Relaxed structures from a DFT study of interstitial H near the interface of SiO2 on the polar faces of 4H-SiC (model 3)

They can include metastable forms and reference structures, such as a clean host or a free molecule. Learned potentials proposed many of the starting structures, and made any amorphous part.

A periodic cell (C91H9O62Si119, net moment 1 μB), relaxed in HSE06:
281
Lattice="11.0972 0 0 -0.4268 11.089 0 -0.2774 0.1456 26.3739" pbc="T T T"
C 4.115 4.495 0.611
C 3.272 7.485 0.592
C 8.03 0.79 0.679
C 5.026 1.527 0.707
C 10.126 3.014 0.737
C 7.13 3.765 0.684
C 5.506 9.647 0.685
C 0.036 0.056 0.755
C 1.954 2.183 0.753
C 1.15 5.222 0.751
C 9.293 5.969 0.797
C 6.308 6.71 0.766
C 0.331 8.174 0.797
C 8.51 8.981 0.819
C 2.409 10.413 0.836
Si 3.71 2.751 1.243
Si 9.769 1.266 1.283
Si 6.734 2.028 1.316
Si 0.724 3.498 1.344
Si 8.844 4.244 1.327
Si 5.843 4.982 1.309
Si 2.862 5.741 1.27
Si 5.008 7.942 1.306
Si 4.184 10.886 1.288
Si -0.108 6.457 1.373
Si 8.025 7.206 1.353
Si 2.027 8.66 1.377
Si 10.227 9.447 1.412
Si 7.174 10.183 1.373
Si 1.623 0.545 1.627
C 9.728 1.276 3.204
C 6.725 2.022 3.203
C 3.72 2.761 3.168
C 0.745 3.498 3.233
C 8.851 4.237 3.218
C 5.856 4.98 3.196
C 2.883 5.731 3.179
C 8.013 7.216 3.234
C 5.007 7.942 3.2
C 7.164 10.163 3.243
C 4.167 10.888 3.2
C -0.1 6.46 3.254
C 2.038 8.667 3.262
C 10.175 9.427 3.286
C 1.613 0.544 3.416
Si 6.299 0.298 3.849
Si 8.437 2.509 3.839
Si 5.434 3.256 3.821
Si 2.456 4.001 3.828
Si 7.574 5.475 3.838
Si 4.582 6.216 3.831
Si 6.721 8.432 3.85
Si 3.343 1.048 3.888
Si 0.309 1.794 3.909
Si 10.563 4.735 3.86
Si 1.609 6.944 3.87
Si 9.723 7.697 3.879
Si 3.742 9.169 3.86
Si 0.765 9.887 3.945
Si 8.878 10.653 3.875
C 6.301 0.293 5.74
C 8.437 2.511 5.735
C 5.442 3.256 5.719
C 2.462 3.998 5.729
C 7.577 5.475 5.733
C 4.588 6.217 5.725
C 6.72 8.428 5.742
C 3.329 1.044 5.772
C 0.32 1.788 5.787
C 10.571 4.737 5.75
C 1.611 6.951 5.76
C 9.718 7.697 5.766
C 3.741 9.174 5.752
C 0.759 9.902 5.815
C 8.869 10.647 5.765
Si 6.723 2.021 6.348
Si 5.866 4.984 6.347
Si 1.61 0.553 6.404
Si 9.713 1.284 6.383
Si 3.741 2.773 6.367
Si 0.758 3.515 6.385
Si 8.864 4.242 6.354
Si 2.89 5.718 6.366
Si -0.099 6.464 6.378
Si 8.007 7.2 6.366
Si 5.013 7.936 6.37
Si 2.042 8.673 6.4
Si 10.144 9.414 6.413
Si 7.157 10.148 6.37
Si 4.172 10.893 6.382
C 6.722 2.017 8.229
C 3.735 2.77 8.248
C 8.872 4.245 8.235
C 5.865 4.984 8.233
C 2.895 5.713 8.248
C 8.012 7.203 8.248
C 1.605 0.557 8.297
C 9.718 1.279 8.257
C 0.763 3.516 8.273
C -0.106 6.469 8.259
C 5.009 7.932 8.257
C 2.042 8.694 8.279
C 10.148 9.417 8.302
C 7.158 10.139 8.256
C 4.166 10.892 8.263
Si 7.158 3.751 8.83
Si 10.99 0.055 8.928
Si 8.01 0.781 8.857
Si 5.005 1.536 8.868
Si 2.04 2.285 8.916
Si 10.149 3.003 8.87
Si 4.156 4.485 8.882
Si 1.184 5.252 8.907
Si 9.296 5.978 8.874
Si 6.307 6.713 8.863
Si 3.294 7.435 8.915
Si 0.342 8.185 8.941
Si 8.446 8.914 8.917
Si 5.446 9.655 8.88
Si 2.46 10.408 8.912
H 1.616 6.963 9.752
C 8.003 0.769 10.728
C 10.148 2.992 10.749
C 7.162 3.755 10.692
C 6.319 6.715 10.739
C -0.115 0.068 10.839
C 4.994 1.535 10.75
C 2.046 2.289 10.824
C 4.145 4.488 10.776
C 1.175 5.238 10.822
C 9.318 5.984 10.76
C 3.303 7.435 10.842
C 8.454 8.905 10.831
C 5.443 9.651 10.765
C 2.455 10.409 10.808
C 0.332 8.216 10.877
Si 6.722 2.022 11.272
Si 8.881 4.247 11.301
Si 5.875 4.986 11.296
Si 1.606 0.561 11.435
Si 9.665 1.294 11.422
Si 0.736 3.508 11.411
Si 8.024 7.159 11.43
Si 5.033 7.921 11.388
Si 7.154 10.139 11.38
Si 4.172 10.893 11.386
Si 3.762 2.779 11.464
Si 2.877 5.697 11.486
Si -0.094 6.479 11.473
Si 2.051 8.707 11.503
Si 10.143 9.446 11.517
C 6.716 2.001 13.081
C 8.909 4.26 13.122
C 5.856 4.992 13.11
C 1.606 0.596 13.317
C 9.609 1.308 13.347
C 0.708 3.524 13.29
C 5.031 7.885 13.261
C 7.141 10.114 13.254
C 4.192 10.888 13.27
C 3.797 2.787 13.444
C 2.866 5.68 13.439
C -0.063 6.494 13.387
C 8.028 7.11 13.355
C 2.084 8.731 13.432
C 10.154 9.468 13.476
Si 6.326 0.339 13.764
Si 0.238 1.801 13.836
Si 8.281 2.661 13.845
Si 6.744 8.356 13.834
Si 3.361 1.029 13.912
Si 5.651 3.306 13.875
Si 10.512 4.766 13.886
Si 7.537 5.268 13.866
Si 4.637 6.142 13.858
Si 2.389 3.916 14.037
Si 1.651 7.004 14.037
Si 9.712 7.69 14.011
Si 3.861 9.167 13.959
Si 8.777 10.669 13.992
Si 0.807 10.002 14.066
C 7.163 3.735 15.087
O 6.453 0.562 15.378
O 0.089 1.873 15.447
O 3.421 0.846 15.534
O 10.206 4.836 15.516
O 4.864 5.937 15.467
H 9.689 7.662 15.493
O 6.715 8.254 15.458
O 4.239 9.143 15.588
O 8.458 10.684 15.624
O 2.049 3.638 15.666
O 1.772 7.208 15.673
O 1.011 10.256 15.71
H 7.165 3.729 16.172
Si 7.111 11.104 16.442
Si 1.011 2.655 16.511
Si 5.561 8.742 16.48
Si 2.396 0.177 16.589
Si 10.517 4.891 17.1
Si 4.717 6.046 17.062
Si 1.868 6.765 17.226
O 1.703 1.457 17.327
O 6.305 9.949 17.264
O 7.909 1.197 17.458
O 0.005 3.437 17.504
O 0.596 5.876 17.494
O 3.183 5.885 17.478
O 5.225 7.529 17.492
O 5.508 4.856 17.79
O 2.716 10.543 17.81
O 9.335 5.5 18.029
O 1.832 7.853 18.42
Si 7.606 1.66 18.952
O 7.041 3.17 18.997
Si 5.734 4.099 19.196
Si 9.631 6.28 19.447
O 10.52 7.652 19.43
Si 2.585 10.539 19.423
O 4.477 3.176 19.629
O 6.533 0.679 19.68
Si 0.921 8.223 19.721
O 9 1.588 19.773
O 1.165 9.833 19.835
O 3.836 9.624 19.916
O 8.18 6.702 19.995
O 3.069 0.945 20.06
O 6.004 5.218 20.325
O 10.406 5.188 20.372
O 5.877 7.868 20.507
Si 3.853 2.184 20.758
Si 6.781 6.559 20.776
Si 4.78 8.938 21.033
O 1.37 7.631 21.171
Si 6.284 0.601 21.29
Si 9.061 1.673 21.378
O 5.032 1.541 21.664
O 5.59 10.161 21.74
O 2.934 3.058 21.752
O 9.441 3.165 21.808
Si 10.36 4.484 21.822
O 10.121 0.639 22.007
O 7.608 1.236 21.97
O 3.819 8.137 22.043
O 2.798 5.705 22.095
Si 2.478 7.282 22.3
O 0.705 4.143 22.431
O 7.122 6.383 22.351
Si 2.303 4.258 22.622
O 9.635 5.519 22.806
O 8.764 9.627 23.277
Si 8.248 5.989 23.43
Si 9.504 11.056 23.456
O 2.032 7.6 23.862
O -0.125 11.045 24.125
O 2.705 4.192 24.205
O 8.666 7.271 24.298
Si 8.071 8.735 24.434
O 9.021 0.818 24.471
O 7.729 4.928 24.501
O 6.466 8.632 24.537
O 5.264 4.105 24.626
O 7.156 2.435 24.675
O 3.974 9.103 24.697
O 5.954 11.11 24.684
O 4.08 6.396 24.769
Si 3.91 4.815 25.116
Si 3.178 7.726 25.057
Si 7.59 0.994 25.202
Si 6.748 3.875 25.207
Si 5.392 9.677 25.206
Si 0.822 0.401 25.577
O 1.364 1.97 25.727
O 8.555 9.412 25.81
O 1.743 10.559 25.803
H 4.756 1.655 25.983
H 9.883 3.181 26.013
H 0.819 5.359 26.027
H 6.05 6.857 26.046
H 9.046 6.133 26.082
H 0.052 8.331 26.074

A periodic cell (C91H9O62Si119, charge -1), relaxed in HSE06:
281
Lattice="11.0972 0 0 -0.4268 11.089 0 -0.2774 0.1456 26.3739" pbc="T T T"
C 4.114 4.496 0.609
C 3.269 7.486 0.59
C 8.028 0.79 0.679
C 5.024 1.527 0.704
C 1.952 2.184 0.748
C 10.123 3.014 0.734
C 7.128 3.765 0.681
C 1.148 5.222 0.747
C 5.504 9.646 0.683
C 0.033 0.057 0.751
C 9.29 5.969 0.794
C 6.306 6.71 0.762
C 0.328 8.175 0.794
C 8.507 8.982 0.818
C 2.407 10.414 0.833
Si 3.708 2.751 1.245
Si 9.768 1.267 1.288
Si 6.731 2.028 1.32
Si 0.721 3.498 1.343
Si 8.843 4.244 1.329
Si 5.842 4.983 1.311
Si 2.858 5.741 1.274
Si 5.007 7.941 1.307
Si 4.181 10.886 1.29
Si -0.111 6.458 1.375
Si 8.023 7.206 1.355
Si 2.023 8.661 1.38
Si 10.224 9.448 1.414
Si 7.172 10.183 1.378
Si 1.621 0.547 1.627
C 9.726 1.276 3.204
C 6.724 2.022 3.202
C 3.718 2.761 3.164
C 0.743 3.498 3.226
C 8.849 4.236 3.215
C 5.855 4.98 3.194
C 2.881 5.731 3.176
C 8.01 7.217 3.231
C 5.005 7.942 3.194
C 7.162 10.162 3.243
C 4.165 10.889 3.196
C -0.103 6.46 3.251
C 2.036 8.668 3.259
C 10.172 9.428 3.281
C 1.61 0.546 3.412
Si 8.436 2.509 3.843
Si 5.432 3.256 3.824
Si 2.453 4 3.83
Si 7.572 5.475 3.842
Si 4.581 6.217 3.834
Si 6.298 0.297 3.853
Si 3.341 1.048 3.891
Si 0.308 1.796 3.915
Si 10.561 4.734 3.861
Si 1.606 6.945 3.875
Si 9.72 7.7 3.882
Si 6.716 8.432 3.856
Si 3.741 9.169 3.862
Si 0.761 9.888 3.948
Si 8.877 10.652 3.883
C 6.301 0.293 5.74
C 8.435 2.51 5.734
C 5.44 3.255 5.718
C 2.459 3.996 5.721
C 10.569 4.734 5.741
C 7.576 5.474 5.731
C 4.589 6.218 5.718
C 6.714 8.427 5.743
C 3.743 9.175 5.744
C 3.328 1.044 5.77
C 0.319 1.793 5.788
C 1.608 6.952 5.758
C 9.712 7.7 5.759
C 0.754 9.906 5.808
C 8.87 10.645 5.768
Si 1.607 0.555 6.409
Si 9.714 1.282 6.39
Si 6.723 2.021 6.351
Si 3.738 2.774 6.37
Si 0.758 3.523 6.402
Si 8.864 4.242 6.358
Si 5.864 4.985 6.35
Si 2.891 5.715 6.366
Si -0.11 6.462 6.376
Si 8.004 7.202 6.371
Si 5.004 7.934 6.389
Si 2.042 8.683 6.399
Si 10.148 9.409 6.433
Si 7.156 10.145 6.377
Si 4.171 10.891 6.385
C 6.723 2.016 8.23
C 3.737 2.764 8.248
C 8.868 4.239 8.235
C 5.869 4.981 8.232
C 2.915 5.691 8.223
C -0.147 6.459 8.226
C 7.998 7.203 8.249
C 2.05 8.735 8.249
C 1.604 0.569 8.298
C 9.721 1.278 8.26
C 0.769 3.545 8.283
C 4.978 7.924 8.268
C 10.167 9.398 8.314
C 7.157 10.134 8.259
C 4.171 10.895 8.263
Si 7.159 3.75 8.828
Si 8.012 0.777 8.856
Si 5.006 1.533 8.865
Si 2.031 2.302 8.913
Si 10.163 3.01 8.869
Si 4.157 4.484 8.872
Si 1.2 5.344 8.936
Si 9.286 5.977 8.863
Si 6.288 6.721 8.86
Si 3.197 7.414 8.947
Si 8.461 8.911 8.914
Si 5.437 9.639 8.879
Si 2.459 10.416 8.902
Si 10.566 11.128 8.925
Si 0.412 8.115 8.967
H 1.593 6.968 9.544
C 8.003 0.768 10.729
C 4.994 1.534 10.749
C 7.163 3.754 10.692
C 6.319 6.715 10.741
C 10.982 0.067 10.841
C 2.045 2.287 10.826
C 10.148 2.99 10.751
C 4.145 4.488 10.771
C 1.169 5.222 10.838
C 9.317 5.984 10.755
C 8.453 8.905 10.832
C 5.444 9.65 10.767
C 2.455 10.408 10.804
C 3.317 7.439 10.859
C 0.325 8.223 10.893
Si 6.722 2.021 11.268
Si 8.883 4.249 11.295
Si 5.872 4.986 11.29
Si 1.607 0.558 11.428
Si 9.667 1.294 11.416
Si 0.737 3.509 11.412
Si 8.024 7.157 11.422
Si 5.03 7.92 11.39
Si 7.154 10.137 11.376
Si 4.17 10.889 11.38
Si 3.76 2.78 11.456
Si 2.869 5.703 11.474
Si -0.085 6.48 11.463
Si 2.05 8.697 11.494
Si 10.145 9.443 11.516
C 6.716 2 13.079
C 8.91 4.26 13.12
C 5.856 4.991 13.108
C 1.607 0.593 13.318
C 9.61 1.307 13.348
C 0.707 3.517 13.298
C 5.037 7.886 13.268
C 7.142 10.114 13.256
C 4.192 10.887 13.269
C 3.797 2.786 13.443
C 2.867 5.678 13.442
C -0.063 6.492 13.389
C 8.029 7.109 13.354
C 2.085 8.73 13.437
C 10.152 9.469 13.484
Si 6.326 0.337 13.758
Si 0.238 1.797 13.836
Si 8.283 2.661 13.839
Si 6.747 8.355 13.834
Si 3.361 1.028 13.906
Si 5.65 3.305 13.869
Si 10.515 4.765 13.88
Si 7.537 5.268 13.859
Si 4.636 6.143 13.852
Si 2.39 3.916 14.032
Si 1.651 7.001 14.03
Si 9.713 7.689 14.008
Si 3.861 9.165 13.956
Si 8.778 10.668 13.99
Si 0.807 9.999 14.063
C 7.163 3.734 15.084
O 6.448 0.561 15.377
O 3.422 0.849 15.533
O 0.094 1.862 15.452
O 10.212 4.835 15.518
O 4.865 5.939 15.467
H 9.687 7.657 15.492
O 6.723 8.259 15.463
O 4.239 9.143 15.592
O 8.457 10.689 15.628
O 2.052 3.637 15.671
O 1.766 7.2 15.675
O 1.012 10.254 15.713
H 7.169 3.73 16.168
Si 7.108 11.105 16.436
Si 1.016 2.651 16.507
Si 5.563 8.744 16.476
Si 2.396 0.177 16.582
Si 10.524 4.886 17.096
Si 4.718 6.051 17.057
Si 1.867 6.761 17.223
O 1.708 1.456 17.332
O 6.304 9.952 17.267
O 7.903 1.198 17.459
O 0.009 3.432 17.506
O 0.599 5.871 17.512
O 3.187 5.89 17.486
O 5.231 7.531 17.494
O 5.507 4.859 17.792
O 2.717 10.544 17.809
O 9.339 5.494 18.029
O 1.83 7.853 18.419
Si 7.603 1.66 18.95
O 7.039 3.172 19.004
Si 5.731 4.101 19.194
Si 9.634 6.275 19.443
O 10.519 7.651 19.435
Si 2.585 10.538 19.418
O 4.475 3.177 19.63
O 6.529 0.682 19.682
Si 0.921 8.221 19.718
O 8.995 1.59 19.775
O 1.166 9.832 19.836
O 3.836 9.625 19.916
O 8.182 6.695 19.995
O 3.068 0.943 20.062
O 5.999 5.219 20.327
O 10.41 5.185 20.372
O 5.882 7.87 20.51
Si 3.851 2.184 20.757
Si 6.782 6.556 20.775
Si 4.781 8.938 21.032
O 1.371 7.632 21.17
Si 6.281 0.604 21.291
Si 9.057 1.674 21.38
O 5.028 1.542 21.667
O 2.93 3.058 21.749
O 5.589 10.162 21.739
O 9.441 3.166 21.811
Si 10.36 4.485 21.823
O 10.115 0.637 22.007
O 7.603 1.241 21.971
O 3.821 8.134 22.04
O 2.796 5.705 22.094
O 7.123 6.378 22.35
Si 2.477 7.283 22.301
O 0.705 4.143 22.434
Si 2.304 4.258 22.624
O 9.638 5.525 22.802
O 8.759 9.625 23.276
Si 8.248 5.986 23.431
Si 9.499 11.055 23.459
O 2.029 7.604 23.859
O -0.13 11.046 24.124
O 2.709 4.189 24.203
O 8.66 7.27 24.297
Si 8.064 8.735 24.434
O 9.012 0.822 24.466
O 7.739 4.913 24.492
O 6.459 8.629 24.528
O 5.268 4.119 24.62
O 7.141 2.43 24.673
O 3.971 9.103 24.693
O 5.953 11.106 24.68
O 4.072 6.398 24.763
Si 3.911 4.818 25.12
Si 3.174 7.729 25.061
Si 7.585 0.992 25.206
Si 6.747 3.873 25.209
Si 5.388 9.675 25.209
Si 0.819 0.402 25.578
O 1.362 1.971 25.72
O 8.545 9.415 25.806
O 1.74 10.56 25.799
H 4.755 1.656 25.981
H 9.878 3.179 26.011
H 0.817 5.362 26.024
H 6.049 6.855 26.042
H 9.045 6.132 26.08
H 0.05 8.332 26.072
